Computed values

trigonal Mo4S2Se3Te3 in P3m1, neutral tellurium vacancy defect (site 1 of 3), supercell of 36 atoms by r2SCAN+rVV10 -> mean outward relaxation of the nearest neighbours around the defect -0.066 Å, displacement d_max of the most displaced host atom 0.075 Å
trigonal Ru2CaBa3O9 in P-3m1, neutral ruthenium vacancy defect, supercell of 30 atoms by PBEsol -> mean outward relaxation of the nearest neighbours around the defect 0.165 Å, displacement d_max of the most displaced host atom 0.341 Å
triclinic Sb2SeTe2 in P1, neutral selenium vacancy defect (3-fold site), supercell of 30 atoms by PBE -> mean outward relaxation of the nearest neighbours around the defect -0.066 Å, displacement d_max of the most displaced host atom 0.324 Å
tetragonal Al2PAs in P-4m2, neutral arsenic vacancy defect, supercell of 32 atoms by PBEsol -> mean outward relaxation of the nearest neighbours around the defect -0.286 Å, displacement d_max of the most displaced host atom 0.388 Å
In2AlN3 in Cm, neutral N vacancy (site 4 of 6), 24-atom cell by r2SCAN -> mean outward relaxation of the nearest neighbours around the defect -0.115 Å, displacement d_max of the most displaced host atom 0.164 Å
GeSi2C2Sn in I-4m2, neutral Sn vacancy, 30-atom cell by r2SCAN -> mean outward relaxation of the nearest neighbours around the defect 0.161 Å, displacement d_max of the most displaced host atom 0.165 Å
monoclinic Si3GeO8 in C2, neutral oxygen vacancy defect (site 3 of 4), supercell of 48 atoms by PBEsol -> mean outward relaxation of the nearest neighbours around the defect -0.276 Å, displacement d_max of the most displaced host atom 0.923 Å
ZrOSe in P4/nmm, neutral Se vacancy, 24-atom cell by r2SCAN -> mean outward relaxation of the nearest neighbours around the defect -0.036 Å, displacement d_max of the most displaced host atom 0.115 Å
CuAu-ordered AlGaAs2 in P-4m2, neutral arsenic vacancy defect, supercell of 64 atoms by LDA -> mean outward relaxation of the nearest neighbours around the defect -0.304 Å, displacement d_max of the most displaced host atom 0.323 Å
tetragonal Ti2HfN2O in I4mm, neutral titanium vacancy defect (next to 5 N and 1 O), supercell of 30 atoms by LDA -> mean outward relaxation of the nearest neighbours around the defect 0.061 Å, displacement d_max of the most displaced host atom 0.143 Å
orthorhombic BiMg2Li2As in Pmm2, neutral magnesium vacancy defect (3-fold site), supercell of 36 atoms by PBEsol -> mean outward relaxation of the nearest neighbours around the defect 0.113 Å, displacement d_max of the most displaced host atom 0.201 Å
tetragonal AlCu3 in P4/mmm, neutral antisite aluminum on the copper sublattice (site 2 of 2), supercell of 32 atoms by PBE -> mean outward relaxation of the nearest neighbours around the defect 0.020 Å, displacement d_max of the most displaced host atom 0.099 Å
SnSi4C5 in P3m1, neutral Si vacancy (site 1 of 4), 30-atom cell by PBEsol -> mean outward relaxation of the nearest neighbours around the defect 0.260 Å, displacement d_max of the most displaced host atom 0.290 Å
monoclinic InLu3N4 in C2/m, neutral nitrogen vacancy defect (next to 2 In and 4 Lu), supercell of 32 atoms by PBEsol -> mean outward relaxation of the nearest neighbours around the defect 0.051 Å, displacement d_max of the most displaced host atom 0.119 Å
tetragonal GeSi7 in I-42m, neutral germanium vacancy defect, supercell of 32 atoms by r2SCAN -> mean outward relaxation of the nearest neighbours around the defect -0.023 Å, displacement d_max of the most displaced host atom 0.071 Å
rhombohedral SbVC2 in R3m, neutral antisite antimony on the vanadium sublattice, supercell of 28 atoms by PBE -> mean outward relaxation of the nearest neighbours around the defect 0.182 Å, displacement d_max of the most displaced host atom 0.199 Å